With HISS, we obtain for monoclinic CrBiCl$_6$ (space group C2) (120° spiral spin structure) a net magnetic moment μ of 0.00 μB/atom.
Calculations on monoclinic CrRbI$_3$ (space group C2/m) with rev-vdW-DF2 yield a net magnetic moment μ of 0.80 μB/atom.
Calculations on tetragonal Ga$_2$RuMnGd (space group I-4m2) with PBEsol yield a net magnetic moment μ of 0.82 μB/atom.
Calculations on orthorhombic AlCo$_2$Nd$_2$ (space group Immm) (pressurized to 10 GPa) with PBEsol yield a net magnetic moment μ of 1.16 μB/atom.